Computed values

ErCoC (P42/mmc, #131) | DFT-HSE06 | electronic density of states near the Fermi level (within about 0.2 eV): 0.208 states/eV per atom | spin polarisation of the electronic states near the Fermi level: 24.88 % | largest local magnetic moment (spin contribution): 2.971 μB
La4PdCuZn2 (P-6m2) | HSE03 | electronic density of states near the Fermi level (within about 0.2 eV): 1.026 states/eV per atom